r²SCAN gives NiZrSi2 [P4/nmm] a calculated band-gap energy of 0.00 eV.
r²SCAN gives calcium ferrite-type CaAl2O4 [Pnma] a volumetric mass density of 4.00 g/cm3, a ΔE vs. competing phases of 32 meV/atom and a cohesive energy of 6.24 eV per atom. In the lab, CaAl2O4 (P21/c) shows a density of 2.98 g/cm³.